Computed values

vdW-DF3-opt2 predicts that Sc2HfNiCu2Al3 [Ima2] has a DOS within ~0.4 eV of E_F of 0.524 states/eV per atom.